First-principles data

| Formula | Symmetry | System | Method | Remark | Result |
|---|---|---|---|---|---|
| Re2W2S5Te3 | P3m1 | (0001) in-plane biaxial strain of -1% | LDA | - | electronic density of states near the Fermi level (within about 0.4 eV) 0.333 states/eV per atom |
| α-tetrafluoromethane | C2/c | - | r2SCAN+rVV10 | - | calculated min. direct gap 10.27 eV |
| Pb7S5Se2 | C2/m | - | r2SCAN | - | length of lattice vector a 18.59 angstrom; cell parameter along the b axis 4.267 angstrom; c-axis lattice parameter 10.45 angstrom; volumetric mass density 7.644 g/cm³; average distance from each atom to its closest neighbor 2.999 angstrom; lattice parameter β (conventional cell) 112.0 degrees |
| disodium oxide (Na2O) | P42/mnm | - | r2SCAN | - | electron band mass 0.34 mₑ |
| SrNaSb | P63/mmc | - | HSE06 | - | ΔH_f -0.87 eV atom⁻¹ |
| IrLa2Ba | R-3m | - | PET-OMat-S (machine-learned potential) | - | lowest zone-centre optic mode frequency (negative when imaginary) 24.08 cm^-1 |
| Fe2PtAlC | P4/mmm | - | PBEsol | doubtful | MAE (positive for easy axis) -0.427 meV per atom; magnetocrystalline anisotropy constant K (K > 0 for an easy axis) -5.915 MJ/m³ |
| Sn2Y2Ba2O | I4/mmm | - | MACE-MPA-0+D3(BJ) (machine-learned potential) | - | elastic tensor component C44 19.40 GPa; Poisson's ratio (Voigt–Reuss–Hill average) 0.239; polycrystalline longitudinal sound velocity 3.747 km s⁻¹; isotropic aggregate V_S 2.194 km s⁻¹; Debye temperature (elastic) 234.6 K |